Zn5Se3STe [Cm], biaxially strained by +2% in the (001) plane, cell otherwise fixed; DFT-LDA; strain energy E_s: 8.223 meV per atom; average of the two in-plane principal stresses (tension taken as positive): 2.851 GPa